First-principles data

formula  system  method  remark  size of the quadrupole coupling C_Q of ⁶⁷Zn (mean over 8 sites where that is Zn) [MHz]  size of the quadrupole coupling C_Q of ⁶⁷Zn (lowest of 8 sites where that is Zn) [MHz]  size of the quadrupole coupling C_Q of ⁶⁷Zn (highest of 8 sites where that is Zn) [MHz]  scatter (1σ) of the size of the quadrupole coupling C_Q of ⁶⁷Zn (over 8 sites where that is Zn) [MHz]  size of the quadrupole coupling C_Q of ⁷¹Ga (mean over 10 sites where that is Ga) [MHz]  size of the quadrupole coupling C_Q of ⁷¹Ga (lowest of 10 sites where that is Ga) [MHz]
low-density amorphous InGaZnO4 (5.53 g/cm³)  metal atom (of those within 4 Å) whose 1s level changes most at an O vacancy (charge +2)  HSE06 on r2SCAN geometries  such values missed their lab check; a learned potential made the glass; some sites include a lasting rearrangement of the glass  44.5  24.7  54.6  10.6  35.0  10.1